According to rev-vdW-DF2, Si₉C₇ (R3m) (at 0.5 GPa) (remark: doubtful) has a density of states within about 0.4 eV of the Fermi level of 0.227 states/eV per atom.

According to GGA-PBEsol, MnAuSe₄ (P2/m) (spins up-up-down) has a density of states within about 0.4 eV of the Fermi level of 0.475 states/eV per atom, a spin polarisation near the Fermi level of -11.13 %, a largest spin moment on one atom of 2.249 μB and an energy relative to the parallel start of 65.09 meV per Mn atom.

At the GGA-PBEsol level, Hf₂MnAu₉ (P4/mmm) (remark: doubtful) shows a density of states within about 0.4 eV of the Fermi level of 0.819 states/eV per atom.

According to MS-PBEl, VWS₃Se (P3m1) (at 2 GPa) has a density of states within about 0.4 eV of the Fermi level of 0.187 states/eV per atom, a spin polarisation near the Fermi level of -45.92 % and a largest spin moment on one atom of 0.950 μB.

At the r²SCAN level, Ta7NbC4 (Pm) shows a density of states within about 0.4 eV of the Fermi level of 0.235 states/eV per atom.

At the MS-PBEl level, Mn2PdAl3 (P4/mmm) (spins alternating (100) planes) shows a density of states within about 0.4 eV of the Fermi level of 0.499 states/eV per atom and a largest spin moment on one atom of 2.197 μB.

According to DFT-LDA, Au₆InGe (Fmmm) has a density of states within about 0.4 eV of the Fermi level of 0.307 states/eV per atom.

According to GGA-PBEsol, Zr₄Pd₇Ge₆ (Im-3m) has a density of states within about 0.4 eV of the Fermi level of 0.679 states/eV per atom.

According to DFT-LDA, CuOF (Pna2₁) has a density of states within about 0.4 eV of the Fermi level of 0.635 states/eV per atom and a largest spin moment on one atom of 0.000 μB.

According to DFT-LDA, HfScIr₂ (P4/mmm) has a density of states within about 0.4 eV of the Fermi level of 0.708 states/eV per atom.

At the HSE level, Ti₆NbAl₅ (P2/m) shows a density of states within about 0.4 eV of the Fermi level of 0.563 states/eV per atom.

At the rev-vdW-DF2 level, Ga₆S₂Se₂Te₅ (C2/m) shows a density of states within about 0.4 eV of the Fermi level of 0.219 states/eV per atom.

According to GGA-PBEsol, TiCo₆Al₆ (Immm) has a density of states within about 0.4 eV of the Fermi level of 1.118 states/eV per atom, a spin polarisation near the Fermi level of -29.45 % and a largest spin moment on one atom of 0.544 μB.

According to GGA-PBEsol, TaV₃Pd₄ (Pmm2) has a density of states within about 0.4 eV of the Fermi level of 0.902 states/eV per atom and an energy relative to the I4mm order of -8.922 meV/atom.

According to TPSS, SrCaPd8Sn4 (I422) (on the lattice of SrCaNi8Sn4) has a density of states within about 0.4 eV of the Fermi level of 0.365 states/eV per atom.

At the r²SCAN level, hP12-WB₂ (P6₃/mmc) shows a density of states within about 0.4 eV of the Fermi level of 0.259 states/eV per atom, a shear modulus (Hill average) of 233.8 GPa, a Young's modulus (Hill average) of 569.5 GPa, an elastic constant C11 of 614.5 GPa, an elastic constant C12 of 153.5 GPa and an elastic constant C13 of 200.9 GPa.

At the SOGGA level, GeSi10C3 (R3m) shows a density of states within about 0.4 eV of the Fermi level of 0.159 states/eV per atom.

At the SCAN+rVV10 level, IrTl₂BiO₈ (Cmmm) shows a density of states within about 0.4 eV of the Fermi level of 0.147 states/eV per atom, a spin polarisation near the Fermi level of 34.04 % and a largest spin moment on one atom of 1.046 μB.

At the MS-PBEl level, TiMoTaC₃ (C2/c) shows a density of states within about 0.4 eV of the Fermi level of 0.380 states/eV per atom.

According to r2SCAN+rVV10, TaV₂Ni₆Hg₃ (Cmmm) (on the lattice of TaV2Ni6Zn3) has a density of states within about 0.4 eV of the Fermi level of 0.642 states/eV per atom.

At the WC level, Mg₄Ag₄Bi₃Sb (I4mm) shows a density of states within about 0.4 eV of the Fermi level of 0.219 states/eV per atom.

According to DFT-LDA, Ag3Te6BrCl2 (P1) has a density of states within about 0.4 eV of the Fermi level of 0.260 states/eV per atom.

According to GGA-PBEsol, Ti₃Co₂Ni (C2/c) (-1.5% uniaxial strain along [001]) has a density of states within about 0.4 eV of the Fermi level of 0.723 states/eV per atom, an energy relative to the unstrained cell of 2.087 meV/atom and a uniaxial stress, positive in tension of -3.174 GPa.

According to vdW-DF-cx, Ir₃NiSi₂ (Ibam) has a density of states within about 0.4 eV of the Fermi level of 0.669 states/eV per atom.